Calculated properties

CsAsSe2 (space group Pbca), P on Se's site, site 8c at 0.02 0.63 0.72 | r²SCAN+rVV10 with HSE06 band edges (remark: further charges may be stable) | no. of unpaired electrons for defect charge 0: 1 | no. of unpaired electrons for defect charge -1: 0.00
La4N2Se3 (space group C2/c), Mg on La's site, site 8f at 0.16 0.42 0.57 | r²SCAN+rVV10 with HSE06 band edges | no. of unpaired electrons for defect charge +3: 0.00 | no. of unpaired electrons for defect charge +2: 1 | no. of unpaired electrons for defect charge +1: 0.00 | no. of unpaired electrons for defect charge -1: 0.00
stannite Cu2ZnGeSe4 (space group I-42m), Cr on Zn's site | r²SCAN with HSE06 band edges | no. of unpaired electrons for defect charge +1: 3 | no. of unpaired electrons for defect charge 0: 4
cation-ordered wurtzite Zn3WN4, Zn self-interstitial (Zn_i) | r²SCAN with HSE06 band edges (remark: further charges may be stable) | no. of unpaired electrons for defect charge +2: 0.00 | no. of unpaired electrons for defect charge +1: 1 | no. of unpaired electrons for defect charge 0: 0.00
2H-MoSeS (space group P6_3mc), vacancy on the S sublattice (VS) | r²SCAN+rVV10 with HSE06 band edges | no. of unpaired electrons for defect charge 0: 0.00 | no. of unpaired electrons for defect charge -1: 1
SrBiS2F (space group P4/nmm), Li-on-Sr substitution (LiSr) | r²SCAN+rVV10 with HSE06 band edges (remark: further charges may be stable; By its imaginary polar vibration the perfect crystal would distort at 0 K, and these numbers are for the undistorted form) | no. of unpaired electrons for defect charge 0: 1 | no. of unpaired electrons for defect charge -1: 0.00
WO2Cl2 (space group Pmc2_1), H interstitial defect (H_i) | r²SCAN+rVV10 with HSE06 band edges (remark: further charges may be stable) | no. of unpaired electrons for defect charge +1: 0.00 | no. of unpaired electrons for defect charge 0: 1
Sr3GaN3 (space group P6_3/m), vacancy on the Sr sublattice (VSr) | r²SCAN with HSE06 band edges (remark: further charges may be stable) | no. of unpaired electrons for defect charge +3: 1 | no. of unpaired electrons for defect charge +2: 0.00 | no. of unpaired electrons for defect charge -1: 1 | no. of unpaired electrons for defect charge -2: 0.00
AgBiCr2O8 (space group I-4), Cr self-interstitial (Cr_i) | r²SCAN with HSE06 band edges (remark: further charges may be stable; By its imaginary polar vibration the perfect crystal would distort at 0 K, and these numbers are for the undistorted form) | no. of unpaired electrons for defect charge +5: 1 | no. of unpaired electrons for defect charge 0: 4
InNbO4 (space group C2/m), H interstitial defect (H_i) | r²SCAN with HSE06 band edges (remark: further charges may be stable) | no. of unpaired electrons for defect charge +1: 0.00 | no. of unpaired electrons for defect charge 0: 1 | no. of unpaired electrons for defect charge -1: 0.00
zinc-blende InP (space group F-43m), Si-on-P substitution (SiP) | r²SCAN+rVV10 with HSE06 band edges | no. of unpaired electrons for defect charge 0: 1 | no. of unpaired electrons for defect charge -1: 0.00
Cu2MgSiS4 (space group I-42m), N on S's site | r²SCAN with HSE06 band edges (remark: further charges may be stable) | no. of unpaired electrons for defect charge 0: 1 | no. of unpaired electrons for defect charge -1: 0.00